Within evGW0 from r²SCAN, GaInSe₃ [Cm, No. 8] is found to have an evGW0 direct band gap of 1.82 eV.
AlCsSe₂ [C2/c, No. 15] was studied in evGW0 from r²SCAN, where its evGW0 direct band gap equals 4.99 eV.
Within evGW0 from r²SCAN, 2H-AlN is found to have an evGW0 direct band gap of 6.60 eV. As measured, it has a band gap of 6.28 eV (wurtzite, 300 K).
ZnGa2GeP4 [I-4] was studied in evGW0 from r²SCAN, where its evGW0 direct band gap equals 2.05 eV.
alpha-Ge₃N₄ was studied in evGW0 from r²SCAN, where its evGW0 direct band gap equals 4.35 eV.
PdIBr [I4̄, No. 82] was studied in evGW0 from r²SCAN, where its evGW0 direct band gap equals 1.91 eV.
Within evGW0 from r²SCAN, Cs2MgP2O6 [R-3m] is found to have an evGW0 direct band gap of 8.14 eV.
Within evGW0 from r²SCAN, Mg3Ga2Te4 [I41/amd] is found to have an evGW0 direct band gap of 1.02 eV.
ScBr2Cl [Immm] was studied in evGW0 from r²SCAN, where its evGW0 direct band gap equals 5.61 eV.
KNa₅O₆ [Amm2, No. 38] was studied in evGW0 from r²SCAN, where its evGW0 direct band gap equals 6.85 eV.
Within evGW0 from r²SCAN, (PH₄)Cl·3HF [R3, No. 146] is found to have an evGW0 direct band gap of 9.86 eV.
elpasolite YNaCs₂F₆ [Fm3̄m, No. 225] was studied in evGW0 from r²SCAN, where its evGW0 direct band gap equals 11.94 eV.
VBe₂N₃ [Cmc2₁, No. 36] was studied in evGW0 from r²SCAN, where its evGW0 direct band gap equals 3.34 eV.
Within evGW0 from r²SCAN, Y₂CS [P6₃/mmc, No. 194] is found to have an evGW0 direct band gap of 1.03 eV.
Within evGW0 from r²SCAN, Mg2BeN2 [R-3m] is found to have an evGW0 direct band gap of 4.07 eV.
Ga2S3 [Imm2] was studied in evGW0 from r²SCAN, where its evGW0 direct band gap equals 3.35 eV. In the lab, Ga2S3 (Cc) shows a band gap of 3.4 eV.
InO [I4/mmm] was studied in evGW0 from r²SCAN, where its evGW0 direct band gap equals 2.05 eV.
AlSi₂C₂N [R3m, No. 160] was studied in evGW0 from r²SCAN, where its evGW0 direct band gap equals 5.24 eV.
Within evGW0 from r²SCAN, C₁₈H₅ [P2/m, No. 10] is found to have an evGW0 direct band gap of 1.39 eV.
Al₃Y₃La₃LiSe₁₄ [P1, No. 1] was studied in evGW0 from r²SCAN, where its evGW0 direct band gap equals 2.90 eV.
BeO [P63mc] was studied in evGW0 from r²SCAN, where its evGW0 direct band gap equals 11.48 eV. As measured, BeO (wurtzite, P63mc) has a band gap of 10.5 eV (approximate value).
Within evGW0 from r²SCAN, ZnGeN2 [I-42d] is found to have an evGW0 direct band gap of 3.36 eV. As measured, ZnGeN2 (Pna21) has a band gap of 3.4 eV (vapor-liquid-solid grown, photoluminescence).
Within evGW0 from r²SCAN, SnZnCs₂ [Cmcm, No. 63] is found to have an evGW0 direct band gap of 1.33 eV.
Within evGW0 from r²SCAN, RuAs₄ [P1̄, No. 2] is found to have an evGW0 direct band gap of 1.15 eV.